* adsorbed GaI3 on hydroxylated alpha-Al2O3(0001), 15.3 bridging OH/nm², coverage 0.73 per nm², intact: ωB97M-V//r²SCAN+rVV10 (remark: not checked against measurements; counts from the monomer, though the vapour can be largely dimers) electronic adsorption energy ΔE_ads, exothermic negative -1.85 eV